Crystal  Symmetry  System  Theory  Remark  Result
the gas-phase ion-pair formation e⁻ + [CuF]2 → CuF⁺ + CuF⁻ + e⁻  -  -  ωB97M-V//ωB97X-D3(BJ)  not checked against measurements; unsure, as CCSD(T) disagrees; the double hybrid and the other functionals disagree  minimum energy thermochemically required for the reaction at 0 K 10.94 eV
pristine CoSi$_2$(111) terminated by a complete Si–Co–Si triple layer  -  surface Co atom (bonded to 7 Si, and to S of the adsorbate; 0.3 Å below the adsorbate-free surface's top heavy atom) beside intact adsorbed BuSH, θ = 0.91 nm⁻²  r2SCAN+rVV10  -  min. Co-Si bond distance 2.28 Å; maximum bond distance r$_{max}$(Co–Si) 2.53 Å; bond length between surface Co and adsorbate S 2.25 Å
YNb6Sn6  P6/mmm  r2SCAN structure  LAK  -  mean Fermi velocity v$_F$ 5.15 ×10⁵ m/s
a free-standing (011) film of 4 cation layers cut from polar orthorhombic (Pca21) HfO2  -  polar axis c, bare  r2SCAN on r2SCAN+rVV10 geometries  not checked against measurements; includes the effect of the field from its faces' net charge; it may have no barrier to the lower form; only metastable  surface excess energy per unit area relative to the parent crystal, averaged over both sides 1.870 J/m²; E − E(bulk monoclinic P21/c) 1145.3 meV per cation
half-monolayer (2×1) phase of O in triply coordinated sites on Mo(110)  -  F atom (bonded to Mo, and to 2 Mo of the surface; one of 2 alike) of intact adsorbed MoF6, θ = 0.89 nm⁻²  r2SCAN ΔSCF on r2SCAN+rVV10 geometries  not checked against measurements; partly dissociated, with a bond stretched by over 18%; at best metastable, as a reacted form is lower; a bond of the surface opens  chemical shift of the fluorine 1s binding energy relative to fluorine bonded to molybdenum in MoF$_6$ vapour, corrected by adding the work function of the adsorbate-free surface -3.44 eV; initial-state term of ΔE$_B$(F 1s) relative to F attached to Mo in MoF$_6$ gas, after adding the work function Φ of the adsorbate-free surface -0.88 eV; final-state contribution to the F 1s core-level shift relative to F bonded to Mo in gas-phase MoF$_6$, with the work function of the adsorbate-free surface added -2.56 eV
amorphous In-Ga-Zn oxide (In:Ga:Zn = 2:2:1)  -  In atom (bonded to 6 O; 3.11 Å from the defect) at interstitial H (charge -1; as H on metal; nearest metals Ga at 1.5 Å, Ga at 2.5 Å, In at 2.6 Å, In at 3.0 Å and In at 3.1 Å)  r2SCAN  such values missed their lab check, which had only other elements; a learned potential made the glass; usually not the lowest form at this charge; includes a lasting rearrangement of the glass  ¹¹⁵In NQCC (C_Q) -208 MHz; η$_Q$ 0.42
amorphous Si$_3$N$_4$ with surface densities of 4.3 NH$_2$ and 4.3 NH per nm²  -  hexafluoroacetylacetone (enol) adsorbed, A = 1.16 nm² per cell  transition-state theory on ωB97M-V//r2SCAN+rVV10  not checked against measurements; one patch of a glass that a learned potential made; the slab has a lower form  Arrhenius activation energy of molecular desorption at 250 °C 0.76 eV; log10 k$_{des}$ (k$_{des}$ in s⁻¹) for desorption of the intact molecule at 150 °C 9.0; log10 k$_{des}$ (k$_{des}$ in s⁻¹) for desorption of the intact molecule at 250 °C 10.7; log10 k$_{des}$ (k$_{des}$ in s⁻¹) for desorption of the intact molecule at 350 °C 11.9; log10 k$_{des}$ (k$_{des}$ in s⁻¹) for desorption of the intact molecule at 450 °C 12.7
intermediate species in the vapor-phase ligand exchange of MoO$_2$Br$_2$ with BH$_3$ producing MoH(O)$_2$Br and BH$_2$Br  -  singlet state, old and new bonds both present  ωB97X-D3(BJ)  -  S$_{rel}$ (298 K, 1 bar, separated reactants as zero) -149.3 J/(mol K); bond length d_Mo–B of the additional bond between the two reacting species 2.37 Å; Mo-B Mayer bond order (extra bond between the reactants) 0.33; bond length d_Mo–H of the additional bond between the two reacting species 2.17 Å; Mo-H Mayer bond order (extra bond between the reactants) 0.16; overall charge on the first reactant's atoms by Hirshfeld (stockholder) partitioning 0.15 e